DFT results

1. HCOOH* → COOH* + H* on Ru(10-11): rev-vdW-DF2 (remark: not checked against measurements) ΔE_r (each adsorbed species calculated separately) -0.79 eV
2. clean (110) surface of molybdenum, reaction [C6H6N]* + Mo(NtBu)2(NMe2)2 → NMe2* + [C6H6N]Mo(NtBu)2(NMe2)* (Mo(NtBu)2(NMe2)2 = bis(tert-butylimido)bis(dimethylamido)molybdenum) at a full inhibitor layer of aniline (bound by aniline → C6H6N* + ½ H2; 2.6 per nm²), less one molecule per cell,, 1.54 nm² cell: r2SCAN+rVV10 (remark: not checked against measurements) E(adsorbed products) − E(separated reactants) -1.76 eV
3. bare rhodium (111) facet, etch step Cl2(g) → 2 Cl (each on 3 Rh) (Cl2 breaking its Cl-Cl bond), 0.99 nm² cell: rev-vdW-DF2//r2SCAN+rVV10 (remark: not checked against measurements; its electronic state is in doubt; r2SCAN+rVV10's magnetism here may be an artefact) energy of the product relative to the separated reactants -4.27 eV
4. amorphous SiO2 with 4.1 OH per nm², reaction O-H* + ZrCp(NMe2)3 → O-Zr(NMe2)3* + CpH (ZrCp(NMe2)3 = (cyclopentadienyl)tris(dimethylamido)zirconium), 1.45 nm² cell: optB88-vdW//r2SCAN+rVV10 (remark: not checked against measurements; includes a surface proton's move; one patch of a glass that a learned potential made; the slab has a lower form) E(adsorbed products) − E(separated reactants) -1.47 eV, E(separated products) − E(separated reactants) -1.01 eV, reaction energy for desorption of the gaseous product 0.46 eV
5. reaction W((CH3)3CN)(N(CH3)2)* → W((CH3)3CN)* + N(CH3)2* on W(110): optB88-vdW//rev-vdW-DF2 (remark: this method puts whole depositions too far uphill; a bond is so stretched that an adsorbate may be little more than its pieces; a ligand is bound by another atom than usual) ΔE_r (each adsorbed species calculated separately) 0.29 eV
6. the reaction Ti(CH3CH(CH3)O)4(NH2)* → Ti(CH3CH(CH3)O)4* + NH2* on N/Ti-terminated TiN(100): RPBE//rev-vdW-DF2 (remark: this method puts whole depositions too far uphill) ΔE_r (each adsorbed species calculated separately) 0.42 eV
7. reaction cyclo[CH(Si)CHCHCHCH]* → (Cp)* + Si* on Si-terminated CoSi2(111): optB88-vdW//rev-vdW-DF2 (remark: not checked against measurements) ΔE_r (each adsorbed species calculated separately) 0.31 eV
8. 5-coordinate surface site on α-AlF3(01-12), ligand transfer F* + SiHCl(CH3)2 → Cl* + SiHF(CH3)2, which hands Cl to a top Al atom (originally bonded to 5 F), 1.92 nm² cell: RPBE//r2SCAN+rVV10 (remark: not checked against measurements; the ligand ends on another atom) energy of reaction between the separated reactants and the separated products 0.09 eV, desorption energy of the gaseous reaction product -0.21 eV
9. CH3CO(ads) → CH2CO(ads) + H(ads) on Ir(111) at a CO precoverage of 7.8 nm⁻², 1.03 nm² cell: RPBE//rev-vdW-DF2 (remark: not checked against measurements; the layer rearranges into a higher form than its reference, and a lower one may exist) ΔE_r (each adsorbed species calculated separately) 0.81 eV
10. amorphous Si3N4 substrate covered with NH2 at 4.3 per nm² and NH at 4.3 per nm², etch step (*N)2SiF2 + H2O(g) → (*N)SiF2(OH) + *NH (H2O breaking the Si-N back bond; once the site has reacted with 1 HF; the site also has a dative bond to *NH), at the Si that starts bonded to F at 1.64, F at 1.68, N at 1.86, N at 1.96 and N at 1.97 Å, whose 1.96 Å bond breaks, 1.16 nm² cell: rev-vdW-DF2//r2SCAN+rVV10 (remark: not checked against measurements; its edge-sharing tetrahedra may be unusually reactive; one patch of a glass that a learned potential made; one site of one small amorphous model; other bonds change too; the surface is metastable, as it has a lower form) energy change on forming the product from the separated reactants -1.09 eV
11. Al2O3 (amorphous), reaction Al-O + NH3 → Al-NH2 + H-O of one molecule with one Al-O bond, at one 1.91 Å bond picked as typical, with the attacked Al bonded to 5 O, and the leaving O to 4 Al at angles of 91°, 92° and 156° to the bond: rev-vdW-DF2 on r2SCAN+rVV10 geometries (remark: the same calculation in r2SCAN+rVV10 missed its lab check on reaction energies; a learned potential made the glass; other bonds change too; the search is unsure in glasses with a metal; the attacked bond doesn't fully break) energy change on reaction, starting from the free gas and the gas-free glass (negative when favoured) 2.68 eV
12. formation of surface-bound AlCl2 and acac fragments from Al(acac)Cl2 adsorbed on the Al/Ir-terminated (110) facet of IrAl, acac: acetylacetonate: rev-vdW-DF2 (remark: this method puts whole depositions too far uphill) ΔE_r (each adsorbed species calculated separately) 0.51 eV
13. decomposition of surface-bound CHNH to surface-bound CH and NH on silicon-terminated NbSi2(10-12): RPBE//rev-vdW-DF2 (remark: not checked against measurements; the surface itself rearranges) ΔE_r (each adsorbed species calculated separately) -1.06 eV
14. reaction Co(EtCp)* + H* → Co* + EtCpH* on Al/Co-terminated CoAl(110), EtCpH: 1-ethylcyclopentadiene: optB88-vdW//rev-vdW-DF2 (remark: this method puts whole depositions too far uphill; the program warned about an electronic state) ΔE_r (each adsorbed species calculated separately) 1.06 eV
15. AlH(CH3)Cl* dissociation into AlHCl* and CH3* on the Al/Ni-terminated NiAl(110) surface: rev-vdW-DF2 (remark: this method puts whole depositions too far uphill) ΔE_r (each adsorbed species calculated separately) 0.66 eV
16. otherwise hydrogen-covered germanium (110) surface, reaction SiCl2(g) → SiCl2* (addition to dangling bonds; the Si atom bridges the two sites) at two bonded surface atoms (bare Ge and bare Ge), 1.36 nm² cell: RPBE//r2SCAN+rVV10 (remark: not checked against measurements) E(product) − E(separated reactants) -0.72 eV
17. otherwise clean Si(001)-2×1, reaction F* + H* → HF(g) (recombinative desorption) at the two atoms of one dimer (Si-F and Ge-H), 2.36 nm² cell: HSE06-D3(BJ)//r2SCAN+rVV10 (remark: not checked against measurements) reaction energy ΔE with the products at infinite separation 2.46 eV, reaction energy (to the adsorbed products, before desorption) 2.23 eV, ΔE for desorption of the volatile product 0.23 eV
18. amorphous InGaZnO4 with 6.9 OH per nm², reaction O-H* + HfCl4 → O-HfCl3* + HCl at a full inhibitor layer of (dimethylamino)trimethylsilane (bound by SiMe3(NMe2) + H* → SiC3H9* + C2H7N; 3.4 per nm²), 1.16 nm² cell: r2SCAN+rVV10 (remark: not checked against measurements; a product has no bond to the surface, and might desorb; a surface atom is drawn up, over an unknown barrier; one patch of a glass that a learned potential made; the slab has a lower form) E(separated products) − E(separated reactants) 1.17 eV
19. the reaction CH3C(CH2)CH3* → CH3C(CH)CH3* + H* on Si-terminated TaSi2(10-12): optB88-vdW//rev-vdW-DF2 (remark: not checked against measurements) ΔE_r (each adsorbed species calculated separately) -0.16 eV
20. the reaction Mo(CO)6* → Mo(CO)5* + CO* on Si-terminated tetragonal MoSi2(112) precovered with 2.4 Cl per nm², 1.65 nm² cell: r2SCAN+rVV10//rev-vdW-DF2 (remark: this method puts whole depositions too far uphill) ΔE_r (each adsorbed species calculated separately) -0.77 eV
21. otherwise bare Si(001)-(2×1), reaction H* + H* → H2(g) (recombinative desorption) at neighbouring atoms of two dimers in one row (Si-H and Si-H), 2.36 nm² cell: RPBE//r2SCAN+rVV10 (remark: not checked against measurements; a bare dimer is flat rather than buckled in some state; the reference surface relaxed to a lower form) reaction energy ΔE_r to the isolated products 1.38 eV, reaction energy ΔE before by-product desorption, products adsorbed 1.91 eV
22. cyclo[CH2CH2CH2CH2CH]* → cyclo[CH2CH2CH2CHCH]* + H* on Ni/Si-terminated NiSi(111): r2SCAN+rVV10//rev-vdW-DF2 (remark: not checked against measurements) ΔE_r (each adsorbed species calculated separately) -0.36 eV
23. clean (111) surface of copper, reaction SiH2I2 → SiHI2* + H*, 0.88 nm² cell: RPBE//r2SCAN+rVV10 (remark: not checked against measurements) E(adsorbed products) − E(separated reactants) -0.03 eV
24. amorphous HfO2 surface with an OH density of 6.7 nm⁻², reaction O-H* + HfCp(NMe2)3 → O-Hf(C5H5)(NMe2)2* + HNMe2 (HfCp(NMe2)3 = (cyclopentadienyl)tris(dimethylamido)hafnium) at a full inhibitor layer of (dimethylamino)trimethylsilane (bound by SiMe3(NMe2) + H* → SiC3H9* + C2H7N; 2.5 per nm²), 1.19 nm² cell: rev-vdW-DF2//r2SCAN+rVV10 (remark: not checked against measurements; a surface atom is drawn up, over an unknown barrier; one patch of a glass that a learned potential made) E(adsorbed products) − E(separated reactants) 0.53 eV
25. SiH2Cl2* dissociation into SiHCl2* and H* on the Si-terminated C49-TiSi2(021) surface (a < c < b): rev-vdW-DF2 (remark: not checked against measurements) ΔE_r (each adsorbed species calculated separately) -1.03 eV